Relaxed structures from a DFT study of Si on C's site at the Si core of the basal 30° Shockley partial in SiC (P63mc)

They can include metastable forms and reference structures, such as a clean host or a free molecule. Learned potentials proposed many of the starting structures, and made any amorphous part.

The defect in the perfect supercell (C447Si449, charge +2, net moment 0.2 μB), relaxed in r2SCAN:
896
Lattice="18.6574 -20.1532 -1.5388 18.6574 20.1532 1.5388 0 0 12.3107" pbc="T T T"
C 17.745 -15.683 0.032
Si 15.96 -15.078 -0.001
Si 21.351 -15.075 0.014
C 15.982 -13.206 -0.001
C 21.333 -13.202 0.008
Si 14.202 -12.581 -0.003
Si 19.551 -12.581 0
Si 24.882 -12.59 0.001
C 14.211 -10.692 -0.001
C 19.546 -10.693 -0.001
C 24.878 -10.697 0.001
Si 10.658 -10.075 0
Si 15.99 -10.069 0
Si 21.326 -10.068 0.001
Si 26.656 -10.075 0.001
C 10.66 -8.188 0
C 15.991 -8.184 -0.001
C 21.323 -8.183 0
C 26.653 -8.188 0
Si 7.108 -7.561 0.001
Si 12.437 -7.554 0
Si 17.768 -7.551 0
Si 23.101 -7.553 0
Si 28.43 -7.558 0.001
C 7.11 -5.666 0.001
C 12.438 -5.661 0
C 17.768 -5.66 0
C 23.099 -5.66 0
C 28.429 -5.664 0
Si 5.335 -5.047 0.001
Si 10.662 -5.039 0
Si 15.991 -5.036 -0.001
Si 21.322 -5.036 -0.001
Si 26.651 -5.039 0
Si 31.98 -5.047 0
C 5.335 -3.156 0.002
C 10.663 -3.151 0.001
C 26.651 -3.151 0
C 31.979 -3.156 0
C 15.992 -3.149 0
C 21.322 -3.149 0
Si 3.559 -2.535 0.002
Si 8.888 -2.521 0.001
Si 14.216 -2.518 0
Si 19.545 -2.518 0
Si 24.873 -2.519 -0.001
Si 30.201 -2.523 -0.001
C 35.486 -0.701 -0.001
C 3.56 -0.632 0.003
C 8.888 -0.626 0.002
C 14.216 -0.625 0.001
C 19.545 -0.624 0
C 24.872 -0.625 0
C 30.201 -0.626 -0.001
Si 5.342 -0.003 0.003
Si 10.666 -0.001 0.002
Si 15.993 -0.001 0.001
Si 21.321 -0.001 0
Si 26.647 -0.001 0
Si 17.623 -17.522 0.225
Si 20.456 -17.618 1.548
C 15.091 -15.736 1.539
C 20.439 -15.725 1.537
C 13.321 -13.222 1.537
C 18.661 -13.206 1.543
C 23.994 -13.221 1.542
Si 16.878 -12.581 1.539
Si 22.221 -12.578 1.546
C 11.547 -10.699 1.538
C 16.88 -10.693 1.538
C 22.214 -10.69 1.542
Si 13.323 -10.071 1.539
Si 18.658 -10.068 1.539
Si 23.992 -10.07 1.54
C 7.996 -8.19 1.539
C 13.325 -8.185 1.539
C 18.657 -8.183 1.538
C 23.989 -8.184 1.539
C 29.318 -8.19 1.539
Si 9.772 -7.557 1.539
Si 15.102 -7.553 1.539
Si 20.434 -7.551 1.539
Si 25.766 -7.555 1.539
C 9.774 -5.663 1.539
C 15.103 -5.66 1.539
C 20.434 -5.659 1.538
C 25.764 -5.662 1.539
C 31.093 -5.667 1.539
Si 7.998 -5.041 1.539
Si 13.326 -5.037 1.539
Si 18.657 -5.035 1.538
Si 23.987 -5.037 1.538
Si 29.316 -5.042 1.538
C 7.999 -3.152 1.54
C 29.315 -3.152 1.539
C 13.328 -3.15 1.539
C 18.657 -3.149 1.539
C 23.986 -3.15 1.539
Si 6.224 -2.524 1.541
Si 11.551 -2.519 1.539
Si 16.88 -2.518 1.538
Si 22.209 -2.518 1.538
Si 27.537 -2.52 1.538
Si 32.863 -2.531 1.54
C 6.225 -0.627 1.542
C 11.552 -0.625 1.54
C 16.88 -0.624 1.539
C 22.209 -0.624 1.539
C 27.536 -0.626 1.538
C 32.862 -0.63 1.541
Si 2.683 -0.015 1.545
Si 8.004 -0.002 1.542
Si 13.329 -0.001 1.54
Si 18.657 0 1.54
Si 23.984 -0.001 1.539
Si 29.31 -0.003 1.538
Si 34.638 -0.024 1.543
C 8.008 1.888 1.543
C 13.33 1.887 1.54
C 18.657 1.887 1.539
C 23.983 1.887 1.538
C 29.307 1.887 1.537
Si 9.784 2.519 1.541
Si 15.106 2.518 1.54
Si 20.433 2.518 1.539
Si 25.758 2.519 1.538
Si 31.077 2.521 1.536
C 4.459 4.419 1.546
C 9.779 4.413 1.54
C 15.105 4.412 1.539
C 20.433 4.412 1.538
C 25.761 4.413 1.538
C 31.088 4.416 1.536
Si 8.005 5.04 1.541
Si 13.329 5.036 1.539
Si 18.657 5.035 1.538
Si 23.984 5.036 1.538
Si 29.308 5.04 1.536
C 8 6.928 1.54
C 13.328 6.924 1.54
C 18.657 6.923 1.539
C 23.986 6.924 1.539
C 29.314 6.928 1.538
Si 11.552 7.556 1.539
Si 16.88 7.553 1.539
Si 22.209 7.554 1.538
Si 27.536 7.558 1.538
C 11.549 9.45 1.539
C 16.88 9.447 1.539
C 22.211 9.448 1.539
C 27.54 9.452 1.539
Si 13.326 10.072 1.54
Si 18.657 10.068 1.54
Si 23.988 10.071 1.539
C 13.325 11.96 1.539
C 18.657 11.956 1.539
C 23.99 11.958 1.539
Si 15.101 12.585 1.54
Si 20.435 12.583 1.54
C 15.1 14.48 1.539
C 20.436 14.478 1.54
Si 18.656 15.092 1.54
C 18.656 16.988 1.541
Si 16.846 17.573 1.538
Si 18.652 19.845 1.548
C 18.668 -18.272 1.574
Si 18.67 -15.078 1.558
C 0.917 -0.702 1.581
C 2.745 1.887 1.585
C 34.593 1.883 1.554
Si 4.504 2.522 1.571
Si 17.76 -17.627 3.11
C 17.768 -15.735 3.08
Si 15.985 -15.105 3.077
Si 21.333 -15.106 3.082
C 15.99 -13.222 3.076
C 21.327 -13.219 3.08
Si 14.21 -12.589 3.076
Si 19.553 -12.579 3.081
Si 24.883 -12.59 3.08
C 14.214 -10.698 3.077
C 19.548 -10.69 3.078
C 24.879 -10.698 3.079
Si 10.658 -10.075 3.078
Si 15.99 -10.07 3.078
Si 21.326 -10.066 3.079
Si 26.656 -10.075 3.079
C 10.661 -8.188 3.078
C 15.991 -8.184 3.077
C 21.323 -8.182 3.078
C 26.653 -8.188 3.078
Si 7.108 -7.56 3.079
Si 12.437 -7.555 3.078
Si 17.768 -7.551 3.078
Si 23.101 -7.552 3.078
Si 28.43 -7.558 3.078
C 7.11 -5.666 3.079
C 12.438 -5.662 3.078
C 17.768 -5.66 3.077
C 23.099 -5.66 3.077
C 28.428 -5.664 3.078
Si 5.334 -5.046 3.079
Si 10.662 -5.039 3.078
Si 15.991 -5.036 3.077
Si 21.322 -5.035 3.077
Si 26.651 -5.039 3.077
Si 31.98 -5.046 3.079
C 5.336 -3.155 3.08
C 10.663 -3.151 3.079
C 26.651 -3.151 3.077
C 31.978 -3.155 3.08
C 15.992 -3.149 3.078
C 21.322 -3.149 3.077
Si 3.562 -2.53 3.082
Si 8.888 -2.521 3.079
Si 14.216 -2.518 3.078
Si 19.545 -2.518 3.077
Si 24.873 -2.519 3.077
Si 30.2 -2.524 3.078
C 3.564 -0.631 3.084
C 8.889 -0.626 3.08
C 14.216 -0.625 3.078
C 19.544 -0.624 3.078
C 24.872 -0.625 3.077
C 30.198 -0.628 3.078
C 35.536 -0.634 3.077
Si 5.345 -0.005 3.085
Si 10.667 -0.001 3.08
Si 15.993 -0.001 3.079
Si 21.32 -0.001 3.078
Si 26.647 -0.001 3.078
Si 31.971 -0.008 3.08
C 5.367 1.885 3.099
C 10.668 1.887 3.08
C 15.993 1.887 3.078
C 21.32 1.887 3.077
C 26.646 1.887 3.077
C 31.955 1.884 3.082
Si 7.134 2.52 3.089
Si 12.444 2.519 3.079
Si 17.77 2.518 3.078
Si 23.095 2.518 3.077
Si 28.419 2.519 3.076
Si 33.71 2.525 3.101
C 7.118 4.415 3.082
C 12.442 4.412 3.079
C 17.769 4.412 3.078
C 23.097 4.412 3.077
C 28.424 4.414 3.076
Si 5.346 5.046 3.085
Si 10.667 5.038 3.079
Si 15.993 5.035 3.077
Si 21.32 5.035 3.077
Si 26.646 5.038 3.076
Si 31.967 5.046 3.076
C 10.664 6.926 3.079
C 15.992 6.923 3.078
C 21.321 6.923 3.078
C 26.65 6.926 3.077
Si 8.888 7.559 3.079
Si 14.216 7.554 3.078
Si 19.545 7.553 3.078
Si 24.873 7.556 3.077
Si 30.199 7.562 3.077
C 14.214 9.448 3.078
C 19.545 9.447 3.078
C 24.875 9.449 3.078
C 8.885 9.453 3.078
Si 10.662 10.075 3.079
Si 15.991 10.069 3.079
Si 21.323 10.069 3.079
Si 26.651 10.075 3.078
C 15.99 11.957 3.079
C 21.324 11.957 3.079
Si 12.437 12.591 3.079
Si 17.768 12.583 3.079
Si 23.103 12.586 3.079
C 17.766 14.477 3.08
C 23.106 14.479 3.079
Si 15.985 15.091 3.083
Si 21.331 15.092 3.079
C 15.981 16.976 3.088
C 21.338 16.976 3.082
Si 19.564 17.572 3.105
C 18.664 -18.272 4.614
Si 20.444 -17.631 4.62
C 15.097 -15.738 4.612
C 20.437 -15.735 4.617
Si 18.663 -15.102 4.616
C 13.323 -13.224 4.615
C 18.659 -13.218 4.615
C 23.992 -13.224 4.618
Si 16.88 -12.587 4.615
Si 22.218 -12.587 4.617
C 11.548 -10.7 4.616
C 16.881 -10.695 4.615
C 22.214 -10.695 4.617
Si 13.324 -10.073 4.616
Si 18.657 -10.066 4.616
Si 23.992 -10.071 4.617
C 7.996 -8.19 4.617
C 13.326 -8.186 4.616
C 18.656 -8.182 4.616
C 23.988 -8.185 4.617
C 29.318 -8.19 4.617
Si 9.772 -7.557 4.617
Si 15.102 -7.553 4.616
Si 20.434 -7.55 4.617
Si 25.765 -7.555 4.617
C 9.774 -5.663 4.617
C 15.103 -5.66 4.616
C 20.433 -5.659 4.616
C 25.764 -5.662 4.616
C 31.092 -5.666 4.617
Si 7.998 -5.041 4.617
Si 13.326 -5.037 4.616
Si 18.656 -5.035 4.616
Si 23.987 -5.037 4.616
Si 29.315 -5.041 4.616
C 7.999 -3.153 4.618
C 29.314 -3.152 4.617
C 13.328 -3.15 4.617
C 18.657 -3.148 4.617
C 23.986 -3.149 4.616
Si 6.224 -2.524 4.619
Si 11.552 -2.519 4.617
Si 16.88 -2.518 4.616
Si 22.209 -2.518 4.616
Si 27.536 -2.521 4.616
Si 32.867 -2.526 4.617
C 0.89 -0.632 4.62
C 6.227 -0.629 4.622
C 11.553 -0.625 4.618
C 16.88 -0.624 4.617
C 22.208 -0.624 4.616
C 27.535 -0.626 4.616
C 32.868 -0.627 4.616
Si 2.671 -0.005 4.619
Si 8.005 -0.002 4.621
Si 13.33 -0.001 4.618
Si 18.657 0 4.617
Si 23.984 -0.001 4.617
Si 29.309 -0.003 4.617
Si 34.643 -0.009 4.617
C 2.673 1.889 4.622
C 8.012 1.887 4.624
C 13.331 1.887 4.617
C 18.657 1.887 4.617
C 23.983 1.887 4.615
C 29.304 1.887 4.616
C 34.642 1.888 4.614
Si 4.458 2.52 4.623
Si 9.786 2.519 4.621
Si 15.107 2.518 4.617
Si 20.433 2.518 4.617
Si 25.757 2.519 4.615
Si 31.073 2.521 4.621
C 4.448 4.416 4.618
C 9.779 4.413 4.619
C 15.105 4.412 4.617
C 20.433 4.412 4.616
C 25.76 4.413 4.615
C 31.086 4.415 4.615
Si 8.005 5.04 4.619
Si 13.33 5.036 4.617
Si 18.657 5.035 4.616
Si 23.983 5.037 4.615
Si 29.307 5.041 4.615
C 8.001 6.928 4.618
C 13.328 6.924 4.617
C 18.657 6.923 4.617
C 23.986 6.924 4.616
C 29.314 6.927 4.616
Si 11.552 7.557 4.617
Si 16.88 7.553 4.617
Si 22.209 7.554 4.616
Si 27.536 7.558 4.616
C 16.88 9.447 4.617
C 22.21 9.448 4.617
C 11.55 9.45 4.617
C 27.54 9.452 4.617
Si 13.326 10.072 4.618
Si 18.657 10.068 4.618
Si 23.987 10.072 4.618
C 13.324 11.96 4.617
C 18.657 11.957 4.618
C 23.989 11.96 4.618
Si 15.101 12.585 4.619
Si 20.435 12.585 4.619
C 15.098 14.478 4.621
C 20.435 14.479 4.619
Si 18.654 15.09 4.623
C 18.652 16.976 4.629
Si 16.877 17.614 4.618
Si 18.656 20.127 4.622
Si 17.757 -17.627 6.124
C 17.765 -15.734 6.148
Si 15.983 -15.106 6.15
Si 19.552 -12.578 6.15
Si 21.33 -15.106 6.155
C 15.989 -13.221 6.153
C 21.326 -13.219 6.154
Si 14.209 -12.589 6.153
Si 24.883 -12.59 6.154
C 14.213 -10.697 6.155
C 19.548 -10.69 6.153
C 24.879 -10.698 6.155
Si 10.658 -10.075 6.155
Si 15.99 -10.069 6.154
Si 21.326 -10.066 6.154
Si 26.656 -10.075 6.156
C 10.661 -8.188 6.155
C 15.991 -8.184 6.154
C 21.323 -8.182 6.155
C 26.653 -8.188 6.155
Si 7.107 -7.56 6.156
Si 12.437 -7.555 6.155
Si 17.768 -7.551 6.155
Si 23.101 -7.552 6.155
Si 28.43 -7.558 6.156
C 7.108 -5.665 6.156
C 12.438 -5.662 6.155
C 17.768 -5.659 6.155
C 23.099 -5.66 6.155
C 28.428 -5.664 6.155
Si 5.332 -5.044 6.156
Si 10.662 -5.039 6.155
Si 15.991 -5.036 6.155
Si 21.322 -5.035 6.155
Si 26.651 -5.039 6.155
Si 31.98 -5.044 6.155
C 5.332 -3.154 6.157
C 10.664 -3.151 6.156
C 26.65 -3.151 6.155
C 31.98 -3.153 6.155
C 15.992 -3.149 6.155
C 21.322 -3.149 6.155
Si 3.557 -2.525 6.157
Si 8.889 -2.521 6.156
Si 14.216 -2.518 6.155
Si 19.545 -2.518 6.155
Si 24.873 -2.519 6.155
Si 30.201 -2.522 6.155
C 3.556 -0.626 6.159
C 8.891 -0.627 6.158
C 14.217 -0.625 6.156
C 19.544 -0.624 6.155
C 24.871 -0.625 6.155
C 30.201 -0.626 6.154
C 35.535 -0.628 6.155
Si 5.338 -0.003 6.159
Si 10.668 -0.002 6.158
Si 15.993 -0.001 6.156
Si 21.321 -0.001 6.156
Si 26.646 -0.002 6.155
Si 31.975 -0.004 6.154
C 5.339 1.887 6.16
C 10.671 1.886 6.157
C 15.993 1.887 6.156
C 21.32 1.887 6.155
C 26.642 1.887 6.153
C 31.971 1.888 6.151
Si 7.119 2.52 6.158
Si 12.446 2.519 6.157
Si 17.77 2.518 6.156
Si 23.095 2.518 6.155
Si 28.414 2.52 6.153
Si 33.743 2.522 6.153
C 7.113 4.414 6.157
C 12.443 4.412 6.156
C 17.769 4.411 6.155
C 23.097 4.412 6.155
C 28.422 4.414 6.153
Si 5.339 5.042 6.157
Si 10.668 5.038 6.156
Si 15.993 5.035 6.155
Si 21.32 5.035 6.155
Si 26.645 5.038 6.153
Si 31.973 5.043 6.152
C 10.664 6.926 6.156
C 15.992 6.923 6.156
C 21.321 6.923 6.155
C 26.649 6.926 6.155
Si 8.889 7.56 6.156
Si 14.216 7.554 6.156
Si 19.545 7.553 6.155
Si 24.872 7.556 6.155
Si 30.201 7.561 6.154
C 14.214 9.448 6.156
C 19.546 9.447 6.156
C 24.875 9.45 6.156
C 8.886 9.453 6.156
Si 10.663 10.075 6.156
Si 15.992 10.069 6.157
Si 21.322 10.07 6.157
Si 26.651 10.075 6.156
C 15.99 11.956 6.157
C 21.323 11.959 6.157
Si 12.437 12.592 6.156
Si 17.767 12.584 6.158
Si 23.1 12.59 6.156
C 17.765 14.477 6.16
C 23.1 14.486 6.156
Si 15.988 15.103 6.157
Si 21.324 15.105 6.156
C 15.988 16.996 6.157
C 21.324 16.997 6.158
Si 19.547 17.62 6.159
C 18.659 -18.268 7.649
Si 20.443 -17.618 7.695
C 15.087 -15.734 7.685
C 20.434 -15.725 7.7
Si 18.662 -15.078 7.672
C 13.32 -13.221 7.692
C 18.66 -13.204 7.686
C 23.993 -13.221 7.693
Si 16.877 -12.58 7.689
Si 22.22 -12.579 7.688
C 11.547 -10.698 7.693
C 16.879 -10.691 7.692
C 22.214 -10.691 7.691
Si 13.322 -10.07 7.693
Si 18.658 -10.068 7.693
Si 23.992 -10.07 7.694
C 7.996 -8.19 7.694
C 13.325 -8.185 7.693
C 18.657 -8.183 7.694
C 23.989 -8.185 7.694
C 29.317 -8.19 7.694
Si 9.772 -7.557 7.694
Si 15.102 -7.553 7.694
Si 20.434 -7.551 7.694
Si 25.766 -7.555 7.695
C 9.774 -5.663 7.694
C 15.103 -5.66 7.694
C 20.434 -5.659 7.694
C 25.764 -5.662 7.694
C 31.092 -5.666 7.693
Si 7.998 -5.041 7.694
Si 13.327 -5.037 7.694
Si 18.657 -5.035 7.693
Si 23.987 -5.037 7.694
Si 29.315 -5.041 7.693
C 7.999 -3.153 7.695
C 29.314 -3.152 7.693
C 13.328 -3.15 7.695
C 18.657 -3.149 7.694
C 23.986 -3.15 7.694
Si 6.224 -2.524 7.694
Si 11.552 -2.52 7.695
Si 16.88 -2.518 7.694
Si 22.209 -2.518 7.694
Si 27.536 -2.521 7.693
Si 32.867 -2.525 7.693
C 0.889 -0.631 7.694
C 6.226 -0.628 7.695
C 11.553 -0.626 7.696
C 16.881 -0.624 7.695
C 22.208 -0.625 7.694
C 27.535 -0.626 7.693
C 32.867 -0.627 7.693
Si 2.669 -0.004 7.698
Si 8.005 -0.003 7.696
Si 13.33 -0.001 7.696
Si 18.657 0 7.695
Si 23.984 -0.001 7.694
Si 29.308 -0.003 7.692
Si 34.642 -0.006 7.692
C 2.67 1.889 7.699
C 8.009 1.886 7.693
C 13.331 1.887 7.695
C 18.657 1.887 7.694
C 23.983 1.887 7.694
C 29.301 1.887 7.688
C 34.638 1.889 7.687
Si 4.454 2.521 7.695
Si 9.785 2.519 7.695
Si 15.107 2.518 7.695
Si 20.433 2.518 7.695
Si 25.757 2.519 7.694
Si 31.068 2.521 7.684
C 4.447 4.416 7.696
C 9.779 4.413 7.694
C 15.105 4.412 7.695
C 20.433 4.412 7.694
C 25.76 4.413 7.693
C 31.085 4.415 7.689
Si 8.005 5.04 7.693
Si 13.33 5.036 7.694
Si 18.657 5.035 7.694
Si 23.983 5.037 7.693
Si 29.307 5.041 7.691
C 8 6.928 7.694
C 13.328 6.924 7.695
C 18.657 6.923 7.695
C 23.986 6.924 7.694
C 29.314 6.928 7.692
Si 11.552 7.557 7.695
Si 16.88 7.553 7.694
Si 22.209 7.554 7.694
Si 27.536 7.559 7.693
C 16.88 9.446 7.695
C 22.211 9.448 7.695
C 11.55 9.45 7.695
C 27.54 9.452 7.694
Si 13.327 10.072 7.695
Si 18.657 10.068 7.695
Si 23.987 10.073 7.695
C 13.325 11.961 7.694
C 18.657 11.956 7.695
C 23.988 11.961 7.695
Si 15.101 12.588 7.695
Si 20.434 12.588 7.695
C 15.1 14.484 7.694
C 20.433 14.484 7.695
Si 18.655 15.103 7.695
C 18.655 16.995 7.696
Si 16.877 17.625 7.694
Si 18.657 20.141 7.695
Si 17.609 -17.526 9.028
C 17.738 -15.672 9.195
Si 15.962 -15.074 9.22
Si 21.348 -15.078 9.22
C 15.979 -13.201 9.229
C 21.331 -13.204 9.227
Si 14.202 -12.579 9.23
Si 19.55 -12.581 9.229
Si 24.882 -12.59 9.232
C 14.21 -10.691 9.232
C 19.546 -10.693 9.233
C 24.878 -10.698 9.233
Si 10.658 -10.075 9.233
Si 15.989 -10.068 9.232
Si 21.326 -10.068 9.232
Si 26.656 -10.075 9.234
C 10.66 -8.188 9.233
C 15.991 -8.184 9.232
C 21.323 -8.183 9.232
C 26.653 -8.188 9.233
Si 7.108 -7.56 9.233
Si 12.437 -7.554 9.233
Si 17.768 -7.551 9.233
Si 23.101 -7.553 9.233
Si 28.43 -7.558 9.233
C 7.109 -5.666 9.233
C 12.438 -5.661 9.233
C 17.768 -5.66 9.233
C 23.099 -5.66 9.233
C 28.428 -5.664 9.233
Si 5.333 -5.045 9.233
Si 10.662 -5.039 9.233
Si 15.991 -5.036 9.232
Si 21.322 -5.036 9.232
Si 26.651 -5.039 9.232
Si 31.979 -5.046 9.231
C 5.335 -3.155 9.234
C 10.663 -3.151 9.234
C 26.65 -3.151 9.233
C 31.978 -3.155 9.23
C 15.992 -3.149 9.233
C 21.322 -3.149 9.233
Si 3.56 -2.529 9.232
Si 8.888 -2.521 9.234
Si 14.216 -2.518 9.233
Si 19.545 -2.518 9.233
Si 24.873 -2.519 9.232
Si 30.199 -2.523 9.231
C 3.562 -0.63 9.234
C 8.889 -0.626 9.235
C 14.217 -0.625 9.234
C 19.544 -0.624 9.233
C 24.872 -0.625 9.233
C 30.197 -0.628 9.231
C 35.534 -0.633 9.233
Si 5.343 -0.005 9.233
Si 10.667 -0.002 9.235
Si 15.993 -0.001 9.234
Si 21.321 -0.001 9.234
Si 26.647 -0.002 9.233
Si 31.968 -0.006 9.228
C 5.358 1.885 9.222
C 10.668 1.887 9.234
C 15.993 1.887 9.234
C 21.32 1.887 9.233
C 26.645 1.887 9.232
C 31.945 1.885 9.216
Si 7.13 2.521 9.229
Si 12.444 2.518 9.234
Si 17.77 2.518 9.234
Si 23.096 2.518 9.233
Si 28.418 2.519 9.231
Si 33.699 2.523 9.203
C 7.117 4.415 9.232
C 12.442 4.412 9.233
C 17.769 4.411 9.233
C 23.097 4.412 9.232
C 28.424 4.414 9.231
Si 5.344 5.045 9.229
Si 10.667 5.038 9.233
Si 15.993 5.035 9.233
Si 21.32 5.035 9.232
Si 26.646 5.038 9.231
Si 31.967 5.046 9.227
C 10.664 6.926 9.234
C 15.992 6.923 9.234
C 21.322 6.923 9.233
C 26.65 6.926 9.232
Si 8.889 7.559 9.233
Si 14.216 7.554 9.233
Si 19.545 7.553 9.233
Si 24.873 7.556 9.232
Si 30.199 7.562 9.231
C 14.214 9.448 9.233
C 19.546 9.447 9.233
C 24.875 9.45 9.233
C 8.885 9.453 9.233
Si 10.662 10.075 9.234
Si 15.992 10.069 9.233
Si 21.323 10.07 9.234
Si 26.651 10.075 9.233
C 15.99 11.956 9.232
C 21.323 11.959 9.233
Si 12.437 12.592 9.233
Si 17.767 12.584 9.232
Si 23.1 12.59 9.234
C 17.765 14.478 9.23
C 23.1 14.486 9.234
Si 15.988 15.104 9.232
Si 21.323 15.105 9.233
C 15.988 16.997 9.232
C 21.323 16.997 9.234
Si 19.546 17.622 9.232
C 0.913 -0.695 10.735
C 2.725 1.887 10.743
C 34.569 1.887 10.733
Si 18.678 -18.305 10.754
Si 20.699 -17.531 10.794
C 15.097 -15.725 10.767
C 20.485 -15.672 10.776
Si 18.665 -15.112 10.763
C 13.32 -13.22 10.77
C 18.658 -13.226 10.771
C 23.992 -13.222 10.773
Si 16.877 -12.582 10.768
Si 22.22 -12.58 10.772
C 11.546 -10.698 10.771
C 16.881 -10.693 10.771
C 22.214 -10.692 10.772
Si 13.321 -10.068 10.771
Si 18.658 -10.066 10.771
Si 23.992 -10.071 10.772
C 7.996 -8.19 10.772
C 13.325 -8.183 10.771
C 18.657 -8.182 10.771
C 23.989 -8.185 10.772
C 29.318 -8.19 10.772
Si 9.772 -7.557 10.772
Si 15.102 -7.552 10.772
Si 20.435 -7.551 10.772
Si 25.766 -7.555 10.772
C 9.774 -5.663 10.772
C 15.103 -5.66 10.772
C 20.434 -5.66 10.771
C 25.764 -5.662 10.772
C 31.093 -5.667 10.771
Si 7.998 -5.041 10.772
Si 13.326 -5.037 10.771
Si 18.657 -5.035 10.771
Si 23.987 -5.037 10.771
Si 29.316 -5.042 10.771
C 7.999 -3.152 10.773
C 29.315 -3.152 10.772
C 13.328 -3.15 10.772
C 18.657 -3.149 10.772
C 23.986 -3.15 10.772
Si 6.224 -2.524 10.773
Si 11.552 -2.519 10.772
Si 16.88 -2.518 10.772
Si 22.209 -2.518 10.771
Si 27.537 -2.52 10.771
Si 32.862 -2.53 10.768
C 6.224 -0.627 10.774
C 11.552 -0.625 10.773
C 16.881 -0.625 10.772
C 22.209 -0.624 10.772
C 27.536 -0.626 10.771
C 32.861 -0.63 10.767
Si 2.679 -0.014 10.775
Si 8.004 -0.002 10.774
Si 13.33 -0.001 10.773
Si 18.657 0 10.773
Si 23.984 -0.001 10.772
Si 29.31 -0.003 10.771
Si 34.634 -0.017 10.764
C 8.007 1.887 10.772
C 13.33 1.887 10.773
C 18.657 1.887 10.772
C 23.983 1.887 10.771
C 29.306 1.887 10.77
Si 4.495 2.523 10.755
Si 9.784 2.519 10.773
Si 15.106 2.518 10.773
Si 20.433 2.518 10.772
Si 25.758 2.519 10.771
Si 31.076 2.52 10.767
C 4.457 4.419 10.769
C 9.779 4.413 10.772
C 15.105 4.412 10.772
C 20.433 4.412 10.772
C 25.761 4.413 10.771
C 31.088 4.416 10.768
Si 8.005 5.04 10.772
Si 13.329 5.036 10.772
Si 18.657 5.035 10.771
Si 23.984 5.036 10.771
Si 29.308 5.04 10.769
C 7.999 6.928 10.772
C 13.328 6.924 10.773
C 18.657 6.923 10.772
C 23.986 6.924 10.771
C 29.314 6.928 10.77
Si 11.552 7.556 10.772
Si 16.88 7.553 10.772
Si 22.209 7.554 10.771
Si 27.536 7.558 10.771
C 11.549 9.45 10.772
C 16.88 9.447 10.772
C 22.211 9.448 10.772
C 27.54 9.452 10.771
Si 13.326 10.072 10.773
Si 18.657 10.068 10.773
Si 23.987 10.072 10.772
C 13.324 11.96 10.772
C 18.657 11.957 10.771
C 23.989 11.96 10.771
Si 15.101 12.585 10.77
Si 20.435 12.585 10.772
C 15.098 14.478 10.768
C 20.434 14.48 10.772
Si 18.653 15.092 10.767
C 18.651 16.978 10.762
Si 16.876 17.616 10.771
Si 18.652 20.136 10.77
Si 31.975 -0.005 12.309
C 5.35 1.889 12.315
C 10.667 1.887 12.312
C 15.993 1.887 12.311
C 21.32 1.887 12.31
C 26.646 1.887 12.31
C 31.968 1.888 12.308
Si 7.128 2.521 12.313
Si 12.444 2.519 12.312
Si 17.769 2.518 12.311
Si 23.096 2.518 12.311
Si 28.419 2.519 12.309
Si 33.731 2.535 12.301
C 7.117 4.415 12.312
C 12.441 4.412 12.311
C 17.769 4.411 12.311
C 23.097 4.412 12.31
C 28.424 4.414 12.309
Si 5.345 5.045 12.312
Si 10.666 5.038 12.311
Si 15.993 5.035 12.31
Si 21.32 5.035 12.31
Si 26.647 5.038 12.309
Si 31.969 5.047 12.307
C 10.663 6.926 12.311
C 15.992 6.923 12.311
C 21.322 6.923 12.311
C 26.65 6.926 12.31
Si 8.888 7.559 12.311
Si 14.216 7.554 12.311
Si 19.545 7.553 12.31
Si 24.873 7.556 12.31
Si 30.198 7.562 12.309
C 14.214 9.448 12.311
C 19.545 9.447 12.311
C 24.875 9.449 12.31
C 8.885 9.452 12.311
Si 10.662 10.075 12.312
Si 15.991 10.069 12.311
Si 21.323 10.069 12.311
Si 26.651 10.075 12.311
C 15.99 11.957 12.31
C 21.324 11.957 12.311
Si 12.437 12.591 12.311
Si 17.768 12.583 12.311
Si 23.102 12.586 12.311
C 17.766 14.477 12.31
C 23.105 14.48 12.311
Si 15.985 15.091 12.305
Si 21.33 15.092 12.311
C 15.98 16.976 12.3
C 21.336 16.978 12.311
Si 19.561 17.575 12.287
